gas-phase reaction Ti(OMe)3(SMe) → Ti(OMe)3 + SMe; a collision-limit estimate on r²SCAN-D4//PBE0-D3(BJ) (remark: not checked against measurements); log10 of the upper limit to the high-pressure-limit rate constant (s⁻¹) at 200 °C -12.6; log10 of the upper limit to the high-pressure-limit rate constant (s⁻¹) at 300 °C -6.9; log10 of the upper limit to the high-pressure-limit rate constant (s⁻¹) at 400 °C -2.8
the gas-phase reaction RuO3 → RuO2 + O; a collision-limit estimate on CCSD(T)//PBE0-D3(BJ) (remark: not checked against measurements); log10 of the upper limit to the high-pressure-limit rate constant (s⁻¹) at 200 °C -31.0; log10 of the upper limit to the high-pressure-limit rate constant (s⁻¹) at 300 °C -22.6; log10 of the upper limit to the high-pressure-limit rate constant (s⁻¹) at 400 °C -16.7
the gas-phase reaction SiEt(OMe)3 → SiEt(OMe)2 + OMe; a collision-limit estimate on r²SCAN-D4//PBE0-D3(BJ) (remark: not checked against measurements); log10 of the upper limit to the high-pressure-limit rate constant (s⁻¹) at 200 °C -32.8; log10 of the upper limit to the high-pressure-limit rate constant (s⁻¹) at 300 °C -23.7; log10 of the upper limit to the high-pressure-limit rate constant (s⁻¹) at 400 °C -17.2
gas-phase reaction AsMe2(SiH3) → AsMe2 + SiH3; a collision-limit estimate on CCSD(T)//PBE0-D3(BJ) (remark: not checked against measurements); log10 of the upper limit to the high-pressure-limit rate constant (s⁻¹) at 200 °C -10.9; log10 of the upper limit to the high-pressure-limit rate constant (s⁻¹) at 300 °C -5.8; log10 of the upper limit to the high-pressure-limit rate constant (s⁻¹) at 400 °C -2.3
the gas-phase reaction SbH2F → SbH2 + F; a collision-limit estimate on CCSD(T)//PBE0-D3(BJ) (remark: not checked against measurements); log10 of the upper limit to the high-pressure-limit rate constant (s⁻¹) at 200 °C -29.4; log10 of the upper limit to the high-pressure-limit rate constant (s⁻¹) at 300 °C -21.4; log10 of the upper limit to the high-pressure-limit rate constant (s⁻¹) at 400 °C -15.7
gas-phase reaction Ca(NH2)2 → Ca(NH2) + NH2; a collision-limit estimate on CCSD(T)//PBE0-D3(BJ) (remark: not checked against measurements); log10 of the upper limit to the high-pressure-limit rate constant (s⁻¹) at 200 °C -18.3; log10 of the upper limit to the high-pressure-limit rate constant (s⁻¹) at 300 °C -12.2; log10 of the upper limit to the high-pressure-limit rate constant (s⁻¹) at 400 °C -7.9
gas-phase reaction TaCl4(OtBu) → TaCl4 + OtBu; a collision-limit estimate on PBE0-D3(BJ) (remark: not checked against measurements); log10 of the upper limit to the high-pressure-limit rate constant (s⁻¹) at 200 °C -23.7; log10 of the upper limit to the high-pressure-limit rate constant (s⁻¹) at 300 °C -16.2; log10 of the upper limit to the high-pressure-limit rate constant (s⁻¹) at 400 °C -10.9
gas-phase reaction TeCl(OSiMe3) → TeCl + OSiMe3; a collision-limit estimate on ωB97M-V//PBE0-D3(BJ) (remark: not checked against measurements; spin-orbit coupling is treated only roughly); log10 of the upper limit to the high-pressure-limit rate constant (s⁻¹) at 200 °C -11.8; log10 of the upper limit to the high-pressure-limit rate constant (s⁻¹) at 300 °C -6.5; log10 of the upper limit to the high-pressure-limit rate constant (s⁻¹) at 400 °C -2.8